According to DFT-r2SCAN, Zr$_{0.64}$Sr$_{0.21}$La$_{0.15}$O$_{x}$ glass (remark: a learned potential made the glass) has a DC dielectric constant of 19.7. At the DFT-r2SCAN level, Zr$_{0.68}$Al$_{0.17}$Sc$_{0.15}$O$_{x}$ glass (remark: a learned potential made the glass) shows a DC dielectric constant of 20.1. At the DFT-r2SCAN level, Al-Hf-La-O-N glass (cation ratio Al:Hf:La = 56:29:15, N/(N+O) = 0.13) (remark: a learned potential made the glass) shows a DC dielectric constant of 15.3. According to DFT-r2SCAN, Si$_{0.59}$B$_{0.16}$P$_{0.14}$Li$_{0.11}$O$_{x}$ glass (remark: a learned potential made the glass) has a DC dielectric constant of 4.12. At the DFT-r2SCAN level, Ge–Te–Se glass (23 at.% Ge, 35 at.% Te and 42 at.% Se) (remark: a learned potential made the glass) shows a DC dielectric constant of 14.7. According to DFT-r2SCAN, Si-Ca-O-N glass (cation ratio Si:Ca = 53:47, N/(N+O) = 0.16) (remark: a learned potential made the glass) has a DC dielectric constant of 9.33. According to DFT-r2SCAN, amorphous Zr58Hf27La15 oxide (remark: a learned potential made the glass) has a DC dielectric constant of 22.2. At the DFT-r2SCAN level, amorphous Hf73Si15Al12 oxynitride with 43% N (remark: a learned potential made the glass) shows a DC dielectric constant of 19.5. According to DFT-r2SCAN, amorphous Ge27As15Se58 (remark: a learned potential made the glass) has a DC dielectric constant of 9.63. According to DFT-r2SCAN, amorphous Zr53Al47 oxynitride with 10% N (remark: a learned potential made the glass) has a DC dielectric constant of 17.5. At the DFT-r2SCAN level, Zn$_{0.41}$Ge$_{0.3}$Sn$_{0.29}$O$_{x}$ glass (remark: a learned potential made the glass) shows a DC dielectric constant of 12.7. According to DFT-r2SCAN, amorphous Zr71Ta29 oxide (remark: a learned potential made the glass) has a DC dielectric constant of 20.6. At the DFT-r2SCAN level, In$_{0.37}$Sn$_{0.3}$Zn$_{0.25}$Al$_{0.08}$O$_{x}$ glass (remark: a learned potential made the glass) shows a DC dielectric constant of 15.4. According to DFT-r2SCAN, amorphous Hf₀.₇₆Nb₀.₂₄Ox (remark: a learned potential made the glass) has a DC dielectric constant of 18.7. At the DFT-r2SCAN level, gallium indium tin oxide glass (Ga$_{0.47}$In$_{0.29}$Sn$_{0.24}$O$_{1.62}$) (remark: a learned potential made the glass) shows a DC dielectric constant of 14.8. According to DFT-r2SCAN, Ge–As–Se glass (42 at.% Ge, 28 at.% As and 30 at.% Se) (remark: a learned potential made the glass) has a DC dielectric constant of 18.9.